Calculated properties

tetragonal CuPt2Co (space group I-4m2, tetragonal) was studied in SevenNet-l3i5 (machine-learned potential), where its B0 equals 220 GPa.
tetragonal RuNbPb2O6 (space group P4/mmm, tetragonal) was studied in DFT (PBE), where its B0 equals 173 GPa.